[PBEsol+DMFT] Al2FeMnPt2Ti2 [P-4m2]: largest long-lived d-shell local moment in the paramagnetic state = 1.012 μB, largest instantaneous d-shell moment m_inst = 1.861 μB
[PBEsol+DMFT] Ni2Pd2Zn3 [R-3m]: largest long-lived d-shell local moment in the paramagnetic state = 0.151 μB, largest instantaneous d-shell moment m_inst = 0.941 μB, mass enhancement m*/m = 1.468
[PBEsol+DMFT] CoIr2(100) surface [C2/m], 9.3 Å thin film: largest long-lived d-shell local moment in the paramagnetic state = 0.776 μB, largest instantaneous d-shell moment m_inst = 1.646 μB, mass enhancement m*/m = 1.590
[PBEsol+DMFT] dicobalt germanide(001) surface [P4/nmm], 17.5 Å thin film: largest long-lived d-shell local moment in the paramagnetic state = 1.058 μB, largest instantaneous d-shell moment m_inst = 1.618 μB, mass enhancement m*/m = 2.170